Compound  Space group  System  observed  Theory  Remark  Result
BrGe2P  #31  atomically thin sheet, 2-layer stack  -  HSE06@PBE  -  E_vac − E_VBM 5.72 eV
GeN4SiSn(010) slab  #11  d_slab = 6.3 Å  -  r2SCAN  -  computed band-gap energy 1.01 eV
antifluorite magnesium germanide  -  -  smallest direct gap 1.64 eV  PBEsol  doubtful: the gap is so narrow that the bands may be crossed or inverted  computed smallest direct gap 1.048 eV
PtPdGeSi  Pmn21  -  -  WC  -  DOS near E_F (about ±0.4 eV) 0.265 states/eV per atom
Ga5As4Sb  Imm2  (100) surface, 4.1 Å film  -  PET-OMat-S (machine-learned potential)  -  surface energy per unit area 0.41 J m-2
antifluorite potassium sulfide(111) slab  -  d_slab = 17.2 Å  -  LAK  -  CBM depth below vacuum 0.97 eV
Cu (copper)  -  thin (111)-oriented layer, approximately 10 Å thick, with In on the outermost Cu sites  -  PBE  -  DOS near E_F (about ±0.2 eV) 0.292 states/eV per atom
TiTaSi4 (titanium tantalum silicide)  #22  Ga substitutional on Si (10-fold site), substitution level 1/24  -  PBEsol  -  length of lattice vector a 4.792 Å; cell length b 8.253 Å; c-axis lattice parameter 8.571 Å; average distance from the dopant site to its 10 nearest neighbors 2.689 Å; relative change in volume per atom 0.516 %
Co-Pd compound CoPd  #166  (10-10) slab, d_slab = 6.1 Å  -  PBEsol  -  surface energy per unit area 2.02 J m-2
2H-tungsten diselenide  -  (0001) biaxial strain, ε_∥ = +1%  unstrained WSe2 (2H, P63/mmc): band gap 1.2 eV (bulk, indirect)  r2SCAN+rVV10  -  computed largest energy gap near the Fermi level 0.945 eV; computed E_LUMO − E_HOMO 0.945 eV
MgO (magnesium oxide)  -  (110) slab, d_slab = 7.4 Å  MgO (Fm-3m): ionisation energy 9.1 eV (UPS)  PBE  -  E_vac − E_VBM 4.60 eV
orthorhombic ZnSiN2  Pna21  (100) surface, 7.9 Å film  -  PBE  -  average nearest-neighbor distance 1.757 Å; film thickness t from the outermost nuclear positions 6.420 Å; minimum interatomic distance 1.651 Å
GaAl2N3  P3m1  (11-20) surface, 9.4 Å film  -  PBE  -  CBM depth below vacuum 3.39 eV
Li2TaNbO6 (lithium tantalum niobium oxide)  #148  (11-20) slab, d_slab = 5.2 Å  -  PBE  -  film thickness t from the outermost nuclear positions 4.777 Å
Hf4CN3  R-3m  neutral Hf vacancy (next to 3 C and 3 N), 32-atom cell, from the pure elements  -  SCAN  doubtful: it includes the strain energy of another functional's geometry  formation energy 4.57 eV
C2SiTa(11-20) slab  #160  d_slab = 4.8 Å  -  PBE  -  DOS near E_F (about ±0.2 eV) 0.275 states/eV per atom